DFT results

rutile-type TiO2 with 1 Nd and 1 Ta substituted on the Ti sublattice per 16-formula-unit cell, lowest arrangement found, stress-free, space group Cm / r2SCAN+rVV10 (remark: not checked against measurements; the rutile cell is partly reconstructed; the rutile cell can't hold a distortion that may lower it) / Nd-site ECoN 6.1 / maximum neodymium offset with respect to its site in the ideal structure 0.44 angstrom / mean distance between tantalum and its coordinating neighbours 1.981 angstrom / shortest Ta–ligand distance 1.918 angstrom / Ta-site ECoN 5.9 / maximum tantalum offset with respect to its site in the ideal structure 0.10 angstrom